{"compound": "triclinic YNpO₄(OH)₂", "space_group": "P1̄, triclinic", "method": "DFT (r2SCAN)", "average Bader charge of Y [e]": 2.34, "average Bader charge of Np [e]": 3.00, "average Bader charge of O [e]": -1.09, "average Bader charge of H [e]": 0.60}
{"compound": "tetragonal Y₃Rh₂Ag", "space_group": "P4/mmm, tetragonal", "method": "DFT (r2SCAN)", "average Bader charge of Y [e]": 1.60, "average Bader charge of Rh [e]": -1.77, "average Bader charge of Ag [e]": -1.26}